Computed values

BeHF (I2<sub>1</sub>2<sub>1</sub>2<sub>1</sub>) / RPA@r2SCAN / energy of mixing ΔE<sub>mix</sub> (reference states: BeH<sub>2</sub> and BeF<sub>2</sub>, both in space group I-42d): 53.13 meV atom⁻¹